Calculated properties

crystal, symmetry, system, functional, remark, result
As4 Ba2 Sr1, No. 43, "Si-on-As substitution, 16b site (0.08, 0, 0.01), under growth conditions most favorable to the defect", r2SCAN+rVV10 with HSE06 band edges, -, ΔE_f(q = +1) with the Fermi energy at the VBM 1.34 eV; ΔE_f(q = 0) with the Fermi energy at the VBM 1.63 eV; ΔE_f(q = -1) with the Fermi energy at the VBM 2.38 eV
Ag1 In1 O8 W2, No. 13, "Tm-on-Ag substitution, under the most favorable growth conditions for the defect", r2SCAN with HSE06 band edges, further charges may be stable, ΔE_f(q = +2) with the Fermi energy at the VBM -2.81 eV; ΔE_f(q = +1) with the Fermi energy at the VBM -0.30 eV